Calculated properties

- amorphous HfO₂ with 6.7×10¹⁴ OH/cm², GaCl3 adsorbed on a full inhibitor layer of aniline (bound by aniline + OH* → C6H6N* + H2O; 4.2 per nm²), 1.19 nm² cell: r2SCAN+rVV10 (remark: one patch of a glass that a learned potential made) shortest Ga–C distance between the molecule and an inhibitor (Ga in the molecule, C in the inhibitor) 2.19 Å, vertical distance of the precursor's Ga above the undisturbed layer's highest heavy atom 1.1 Å, total Bader charge of the adsorbed molecule -0.26 e